Simulation summary

compound & symmetry & case & theory & average nearest-neighbor distance [Å] & z_max − z_min of the slab's atomic positions [Å] & shortest interatomic distance [Å] \\
\hline
hexagonal C2InSnTi4(11-20) surface & No. 187 & 7.8 Å film & DFT (r2SCAN) & 2.268 & 6.718 & 1.997 \\